Calculated properties

Within DFT (LDA), tetragonal MoRh2Al (space group #123) (remark: doubtful: the average over energy may be far from the value at the Fermi level itself, and can even change the other way) is found to have a DOS within ~0.2 eV of EF of 0.400 states/eV per atom and a ⟨vF⟩ of 5.044 10⁵ m/s.

Within BEEF-vdW, Hf4C3N (space group Pm-3m) is found to have a DOS within ~0.2 eV of EF of 0.180 states/eV per atom.

cubic IrPdCuGa (space group #216) ((001) plane strained biaxially by +2%, remaining dimensions unchanged) was studied in rSCAN, where its DOS within ~0.2 eV of EF equals 0.346 states/eV per atom, its ⟨vF⟩ equals 5.791 10⁵ m/s, its strain energy equals 14.19 meV per atom and its mean in-plane normal stress in the tension-positive convention equals 8.175 GPa.

cubic Y6SnGeC2 (space group #225) was studied in DFT (r2SCAN), where its DOS within ~0.2 eV of EF equals 0.413 states/eV per atom.

trigonal Al3BN2P2 (space group #156) was studied in hybrid DFT (HSE06), where its DOS within ~0.2 eV of EF equals 0.018 states/eV per atom.

Within optB88-vdW, orthorhombic W3Ti (space group #40) (lattice parameters set to W3Mo values) (remark: doubtful) is found to have a DOS within ~0.2 eV of EF of 0.923 states/eV per atom.

Within DFT (r2SCAN), cubic PrFe2 (space group #227) (remark: doubtful: the run may have ended in a false, metastable or unconverged electronic or spin state) is found to have a DOS within ~0.2 eV of EF of 2.554 states/eV per atom, an electron spin polarization in an energy window around EF of 40.71 % and a largest on-site spin moment of 2.514 μ_B.

Within r2SCAN+SOC, trigonal In2GaTe2Se (space group #164) (under biaxial strain of +3% in the (11-20) plane) (remark: doubtful) is found to have a DOS within ~0.2 eV of EF of 0.420 states/eV per atom.

Within mBEEF, cubic V3Ru (space group #223) (lattice parameters set to V3Co values) (remark: doubtful: the average over energy may be far from the value at the Fermi level itself, and can even change the other way) is found to have a DOS within ~0.2 eV of EF of 0.732 states/eV per atom.

Within DFT-PBEsol, tetragonal TaRhIr2 (space group #123) (lattice parameters set to TaRhNi2 values) is found to have a DOS within ~0.2 eV of EF of 0.336 states/eV per atom and a ⟨vF⟩ of 7.044 10⁵ m/s.

Within DFT (r2SCAN), tetragonal LiCu2BiS4 (space group #121) (under biaxial strain of -0.75% in the (001) plane) is found to have a DOS within ~0.2 eV of EF of 0.429 states/eV per atom, a strain energy of 0.401 meV per atom and a mean in-plane normal stress in the tension-positive convention of -0.389 GPa.

hexagonal VIrMn (space group #194) was studied in DFT (LDA), where its DOS within ~0.2 eV of EF equals 1.038 states/eV per atom.

Within DFT (r2SCAN), cubic MgLu3O (space group #221) (under biaxial strain of +3% in the (111) plane) is found to have a DOS within ~0.2 eV of EF of 0.532 states/eV per atom, a strain energy of 20.36 meV per atom and a mean in-plane normal stress in the tension-positive convention of 5.010 GPa.

orthorhombic Ti3N (space group #65) was studied in hybrid DFT (HSE06), where its DOS within ~0.2 eV of EF equals 0.377 states/eV per atom and its ⟨vF⟩ equals 4.119 10⁵ m/s.

Within r2SCAN+rVV10+SOC, Mo2CSi (space group Imm2) (remark: doubtful: the cells may differ in a second way, such as a distortion that only some of them made, so their differences needn't come from the stated change) is found to have a DOS within ~0.2 eV of EF of 0.518 states/eV per atom and a ⟨vF⟩ of 4.108 10⁵ m/s.

Within DFT-PBEsol, MoP (space group P-6m2) is found to have a DOS within ~0.2 eV of EF of 0.387 states/eV per atom and a ⟨vF⟩ of 6.276 10⁵ m/s.